Simulation summary

r2SCAN meta-GGA run on amorphous InGaZnO4 generated with a cooling rate of 270 K/ps, O atom (bonded to 2 In and 2 Zn; 3.83 Å from the defect) at an O vacancy holding one H (charge +1; as H on metal; the missing O was bonded to 1 In, 1 Ga and 2 Zn; nearest metals Zn at 1.6 Å, In at 2.2 Å, Zn at 2.6 Å, Ga at 3.1 Å and In at 3.4 Å) (remark: not checked against measurements; a learned potential made the glass; includes a lasting rearrangement of the glass; without the cell's charged background, about 0.2 eV higher per unit of positive charge; with the core hole its sign may differ) finished: O 1s BE shift (initial state only) vs. mean O BE of the defect-free film = 0.12 eV, initial-state ΔBE(O 1s) vs. the same atom without the defect = -0.03 eV